Computed values

Ga2O3 in the amorphous state, O atom (neighbours Ga at 1.82 Å (which has 4 O), Ga at 1.90 Å (5 O), Ga at 1.97 Å (5 O)), defect-free, quenched sample 3, 1 eV broadening, energy scale calibrated to ZnO's measured peak by r2SCAN with half a core hole (remark: such values missed their lab check; a learned potential made the glass) => oxygen K-edge photoabsorption onset (defined by σ reaching 0.25 Mb) 532.81 eV, absorption-weighted mean photon energy ⟨E⟩ at the O K edge from 528 to 548 eV 539.43 eV, E_peak (O K-edge XAS, peak 1 of 3) 534.8 eV, O K-edge photoabsorption peak location (no. 2 of 3) 538.4 eV, position of the 3rd of 3 oxygen K-edge X-ray absorption peaks 541.4 eV
amorphous Si3N4 with areal densities of 4.3 × 10¹⁴ NH2/cm² and 4.3 × 10¹⁴ NH/cm², F atom (bonded to Si of the surface; accepting an H bond from F) of reacted NF3 (split into N2 (with N from the slab, with no bond to the surface), 2 × F (on Si) and HF (with H from the slab, with no bond to the surface)), coverage 0.86 per nm² by r2SCAN ΔSCF on r2SCAN+rVV10 geometries (remark: not checked against measurements; one small patch, and a learned potential made the glass; the surface is metastable, as it has a lower form; other products may be lower) => EB(F 1s) − EB(F 1s, F bonded to N in NF3 gas) -5.69 eV, initial-state contribution to the F 1s core-level shift relative to F bonded to N in gas-phase NF3 -4.15 eV, F 1s final-state shift (screening part only) vs. N-bonded F in NF3(g) -1.54 eV
gaseous ScMe2, name: dimethylscandium by B2GP-PLYP-D3(BJ)//ωB97X-D3(BJ) (remark: not checked against measurements) => VIE 6.17 eV, adiabatic ionization potential 6.06 eV, E(neutral) − E(anion) with both at the neutral equilibrium geometry 0.72 eV, AEA 0.78 eV, vertical detachment energy (VDE) of the anion 0.78 eV
transition state for B diffusion into Cu(111), 2.0 B atoms/nm², between its most stable site on the surface and that up to 2.15 Å deep by rev-vdW-DF2 => h_B above the clean-surface top atomic plane 0.97 Å, distance from the boron atom to its nearest copper neighbor 1.85 Å, atoms-in-molecules (AIM) charge of boron 0.00 e
the gas-phase reaction Mn(MeCp)(CO)3 → Mn(MeCp)(CO)2 + CO by PBE0-D3(BJ) => d(Mn-C) to the leaving ligand in the reactant 1.777 Å, Σ(Wiberg-Mayer bond orders) to the leaving ligand 1.00, k_rel (relaxed force constant) of the bond undergoing dissociation 333 N/m, sum of Bader atomic charges over the leaving ligand in the reactant -0.24 e, vertical bond dissociation energy, electronic energy only 252 kJ/mol
gas-phase dissociative electron attachment e⁻ + PH2(NEtMe) → PH(NEtMe) + H⁻ by B2GP-PLYP-D3(BJ)//ωB97X-D3(BJ) (remark: not checked against measurements) => thermochemical onset at 0 K 2.52 eV
6-atom iridium nucleus on the surface of monolayer MoS2, lowest form found, unreacted with the surface by DFT (PBEsol) (remark: the same calculation in r2SCAN+rVV10 missed its lab check; the program warned about an electronic state) => single-atom removal energy, referenced to an isolated adatom on the surface 1.68 eV
In-Ga-Zn oxide (amorphous, 2:1:3 metal atomic ratio), Zn atom (bonded to 4 O at 1.88 to 2.09 Å), defect-free, quenched sample 2 by HSE06 on r2SCAN geometries (remark: such values missed their lab check; a learned potential made the glass) => ⁶⁷Zn C_Q -25.7 MHz
F-for-O substitution in amorphous In-Ga oxide with 1 In to every 5 Ga, at an O site originally bonded to Ga at 1.84 Å, Ga at 1.84 Å, Ga at 1.92 Å by DD-PBE0 (remark: a learned potential made the glass; not checked against measurements; one site in one model) => O vacancy filling energy relative to ½F2 (q = 0 empty, q = +1 filled, EF at the CBM, negative if exothermic) -3.03 eV, O vacancy filling energy relative to ½F2 (q = +2 empty, q = +1 filled, EF at the CBM, negative if exothermic) -5.78 eV
gas-phase dissociative ionization e⁻ + SrMe → Sr + CH3⁺ + 2 e⁻ by CCSD(T)//ωB97X-D3(BJ) (remark: not checked against measurements) => thermochemical onset at 0 K 11.14 eV
coherently strained Pd on Ta(100) by DFT (PBEsol) (remark: the same calculation in r2SCAN+rVV10 missed its lab check on wetting) => formation energy per atom of monolayer 1 relative to the unstrained bulk metal (negative = wetting) -1.38 eV, energy change per atom on transferring metal from its unstrained bulk to monolayer 2 -0.27 eV, energy change per atom on transferring metal from its unstrained bulk to monolayer 3 0.21 eV, Δγ = (EML/sub − E_sub − N E_bulk)/A -2.05 J/m², first-layer binding energy per atom with respect to isolated gas-phase atoms (positive if bound) 5.82 eV, subsurface burial energy of the first monolayer, per atom (negative if burial is favored) 1.63 eV
zincblende boron nitride, V_{B} defect, charge -2, spin 1/2, about C3v symmetry, nucleus: B with 4 N at 1.56 Å, 3.83 Å from the atom with the most spin, mean of 3 alike by hybrid DFT (HSE06) => nuclear quadrupole coupling constant of ¹¹B 0.06 MHz, atomic spin population (Voronoi partitioning) 0.004 electrons, PAW-sphere p spin population of the atom 0.002 electrons
aqueous-phase scission of the germanium–silicon bond in GeH2(OH)-SiH3 (a molecular model for SiGe) by the F⁻ ion, 3 further explicit waters, etchant at 1 mol/L, associative path by ωB97M-V/SMD//B3LYP-D4 (remark: this method missed its lab check; the change with temperature is unreliable; ωB97M-V's barriers for Ge and SiGe are far above those from measured etch rates) => ΔG‡(80 °C, largest rise from reactants or any earlier minimum) 147.4 kJ/mol, lg(k/s⁻¹) per bond from Eyring theory at 80 °C and c(etchant) = 1 mol/L -8.9
conversion of Al(CH3CH(CH2)CH3)2 and TiF4 into Al(CH3CH(CH2)CH3)2F and TiF3 (all adsorbed) on the aluminum-terminated (110) face of Al3Ti by harmonic transition-state theory on r2SCAN+rVV10//rev-vdW-DF2 (remark: the same calculation in rev-vdW-DF2 missed its lab check on barriers; the barrier may be too low, as DFT didn't follow the whole path) => 200 °C forward rate constant per site at unit coverages, log10(k/s⁻¹) 0.5, 300 °C forward rate constant per site at unit coverages, log10(k/s⁻¹) 2.7, 400 °C forward rate constant per site at unit coverages, log10(k/s⁻¹) 4.3
ZrSi2 (Cmcm), interstitial Zr by DFT (r2SCAN) (remark: not checked against measurements; a lower path may exist) => a-axis migration volume -0.7 Å3, attempt frequency for hops along the a axis (Vineyard theory) 18 THz, imaginary mode frequency at the transition state (absolute value), hop along a 2.0 THz
the gas-phase dissociative ionization e⁻ + SiMe(OEt) → Si(OEt) + CH3⁺ + 2 e⁻ by CCSD(T)//ωB97X-D3(BJ) (remark: not checked against measurements) => thermochemical onset at 0 K 12.94 eV
[SnF2(OH)4]²⁻ + HF ⇌ [SnF3(OH)3]²⁻ + H2O in water by ωB97M-V/C-PCM//B3LYP-D4 with no outer waters (remark: not checked against measurements, and ωB97M-V/SMD's mean absolute error on binding constants is 8.1 log units) => log Keq at 25 °C 11.1
gaseous SnMe3(Me-amd), name: (N,N'-dimethylacetamidinato)trimethyltin by binary-encounter-Bethe (BEB) theory on Hartree-Fock orbitals with an ωB97M-V threshold (remark: not checked against measurements) => total EI cross section (8 eV) 0.110 Å², total EI cross section (10 eV) 0.568 Å², total EI cross section (12 eV) 1.56 Å², total EI cross section (15 eV) 3.72 Å², total EI cross section (20 eV) 9.71 Å², total EI cross section (30 eV) 18.4 Å²
alpha-quartz SiO2 (P3221), C on O's site next to C on Si's site, charge 0, atom: C with 2 O at 1.33 to 1.34 Å and 1 C at 1.36 Å, part of the defect by HSE06 ΔSCF on r2SCAN geometries (remark: such values missed their lab check) => C 1s core-level binding energy shift relative to substitutional C on the Si site in charge state 0 -4.24 eV
melt-quenched amorphous InGaZnO4 (quench rate 270 K/ps), O atom (neighbours Ga at 1.90 Å (which has 5 O), Ga at 2.04 Å (5 O), In at 2.12 Å (6 O), In at 2.30 Å (6 O)), defect-free, quenched sample 7 by r2SCAN ΔSCF (remark: not checked against measurements; a learned potential made the glass) => O 1s binding energy relative to the average for oxygen in the defect-free film 0.00 eV
c-indium oxide, Be_{In} defect, on the In site with 6 O neighbours at a mean 2.19 Å, net spin 2 μB at charge +1 and 1 μB at charge 0 by DD-r2SCAN (remark: the same atoms are lower as another defect; the host also self-traps holes; such barriers missed their lab check, and real ones can be far lower) => Marcus activation energy for hole capture by the defect in charge state 0 0.02 eV
gas-phase EI fragmentation pathway HfHF3 + e⁻ → HfF3 + H⁺ + 2e⁻ by CCSD(T)//ωB97X-D3(BJ) (remark: not checked against measurements) => thermochemical onset at 0 K 17.01 eV
near-interfacial V_O in an amorphous HfO2/InGaZn4O7 bilayer, both layers amorphous, 1.8 Å into the amorphous HfO2 from interface 1, at a site bonded to 3 Hf, Fermi level at the VBM of amorphous InGaZn4O7, against O2 molecules by HISS (remark: one site in one model; the defect moves or rebonds away from this site; a lower structure may be missing; not checked against measurements) => ΔHf (q = +2) -3.88 eV
In-Ga-Zn oxide (amorphous, 5:1:3 metal atomic ratio), Zn atom (bonded to 4 O at 1.92 to 2.17 Å), defect-free, quenched sample 4 by r2SCAN with semicore states (remark: such values missed their lab check; a learned potential made the glass) => ⁶⁷Zn C_Q 22.0 MHz
iridium (Fm-3m), free-standing 1.78 nm thick (111) film, 8 atomic layers, with 7.8 H atoms/nm² adsorbed in an ordered layer on the top face by PBEsol on rescaled r2SCAN geometries => N(EF) per atom of the conductor 0.858 states/(eV atom)
silicon-I, V_{Si}–Li_{i} pair, net spin 2 μB at charge -1 and 1 μB at charge -2 by DD-r2SCAN + one-dimensional multiphonon theory with HSE06 coupling (remark: the spin is unsure; such values missed their lab check badly, and real capture can be far faster) => direct NMP electron capture cross section, 300 K, charge state -1 1.2e-16 cm²
monoclinic hafnium oxide, N_{O} defect, on the O site with 3 Hf neighbours at a mean 2.08 Å, net spin 1 μB at charge +2 and 0 μB at charge +1, in a metastable form at charge +2 by HISS (remark: one charge is never the lowest (negative U); the host also self-traps holes; such barriers missed their lab check, and real ones can be far lower) => height of the crossing point above the initial-state minimum in the configuration coordinate diagram, hole capture at q = +1 0.09 eV, Marcus activation energy for hole capture by the defect in charge state +1 0.08 eV
rhodium aluminide (Pm-3m), free-standing 0.63 nm thick (110) film, 3 atomic layers, with 8 O atoms/nm² adsorbed in an ordered layer on the top face, 300 K, current along [001] by PBEsol on rescaled r2SCAN geometries (remark: not checked against measurements) => ballistic Landauer conductance per width 5.70 G₀/nm, specific ballistic conductance Gb/A 0.700 ×10¹⁵ S/m², ballistic conductance per area normalized to the bulk value 1.45, conductivity relative to bulk at the same constant relaxation time 0.939, ballistic conductance relative to the clean film along the same crystal direction 0.830
gaseous BCl2(OtBu), name: (tert-butoxy)dichloroborane by r2SCAN-D4//ωB97X-D3(BJ) (remark: not checked against measurements; the ion is at best metastable; a dipole-bound anion wouldn't show in this basis) => AEA -0.10 eV
single Ti atom on free-standing graphene with an O-doped divacancy (4 rim C atoms replaced by O), where it lands by r2SCAN+rVV10 => electrons lost by Ti according to Bader charge analysis 1.40 e, Hirshfeld spin moment of Ti 1.99 μ_B, total spin magnetic moment 2.04 μ_B, nearest-neighbor Ti–O distance 2.04 Å
indium antimonide (F-43m), Sb on In's site at the intrinsic stacking fault on (111), charge 0, relative to its site in the bulk by HSE06 on r2SCAN geometries (VASP) (remark: not checked against measurements; the reference site may not be converged) => site energy ΔE in a hexagonal (h) stacking environment, 0.5 Å from the centre of the planar defect towards the cation-terminated face -0.055 eV, site energy at 3.3 Å from the fault center toward the anion face (hexagonal stacking) -0.024 eV
gas-phase reaction BMe2 → BMe + Me by PBE0-D3(BJ) (remark: not checked against measurements) => reaction enthalpy for bond cleavage at 298 K 339.7 kJ/mol, entropy change of the reaction at 298 K and 1 bar 127 J/(mol K)